Simulation summary

Stillinger-Weber (force field) gives triclinic Cd$_3$Hg$_2$STe$_4$ in P1 (remark: without LO-TO splitting) a highest phonon wavenumber at q = 0 (without LO–TO splitting) of 342 cm^-1.